With PBEsol, we obtain for Ti2S2SeTe (P3m1) (remark: doubtful: it includes the strain energy of another functional's geometry) an energy of formation of -1.14 eV/atom.

Calculations on Hf2ZrTaSe2Te6 (P1) with MGGAC yield a density of states within about 0.4 eV of the Fermi level of 0.364 states/eV per atom.

Calculations on Cs2Al2As2S (C2/m) with HSE06 yield a volume of 29.8 Å³/atom.

Calculations on CdHgBe2Te4 (cadmium mercury beryllium telluride) (P3m1) with evGW0@r²SCAN yield a calculated band gap of 1.53 eV.

Calculations on NbHfB2 (Amm2) with LDA yield a density of states within about 0.2 eV of the Fermi level of 0.350 states/eV per atom and a mean Fermi velocity of 5.061 10⁵ m/s.

Calculations on Zr2InAlC (P4/mmm) with PBEsol yield a lowest optical phonon at the zone centre (negative if imaginary) of 118.2 cm⁻¹.

Calculations on AgBiO2 (silver bismuth oxide) (R-3m) with RPA@r²SCAN yield an energy of formation of -0.77 eV/atom.

Calculations on double perovskite LiLa2NbO6 with PBEsol (remark: doubtful) yield a hole mass (harmonic mean over directions) of 2.357 m_e.

Calculations on Pb3SnSeTe3 (P4/mmm) with optB88-vdW yield an energy of formation of -0.48 eV/atom.

Calculations on LuC3O6H3 (R3m) with LDA yield a calculated band gap of 3.58 eV.

With r²SCAN, we obtain for Sr2PdPtH8 (C2/m) a static permittivity of 11.4.

With HSE06, we obtain for GST124 (GeSb2Te4) (R3m) (biaxially strained by -2% in the (0001) plane) a calculated smallest direct gap of 0.467 eV.